Computed values

monoclinic PbAuSiTe3 (space group C2/m) | HSE06 hybrid DFT | theoretical min. direct gap: 1.31 eV